Calculated properties

Task: estimate the PBEsol on r²SCAN+rVV10 geometries result for Sn-substituted Ruddlesden-Popper Sr₄Ti₃O₁₀ (2 Sn on Ti sites per 2 f.u.) (lowest arrangement found, stress-free, space group Cmce, the ideal Ruddlesden-Popper cell's axes a ≤ b) (remark: not checked against measurements; the Ruddlesden-Popper cell can't hold tilts that may lower it; functionals give different space groups).
Answer: mean Born effective charge of Sn along a 4.20 e, mean Born effective charge of Sn along b 4.20 e, mean Born effective charge of Sn along c 4.98 e, mean Born effective charge of O along a -2.79 e, mean Born effective charge of O along b -2.79 e and mean Born effective charge of O along c -2.67 e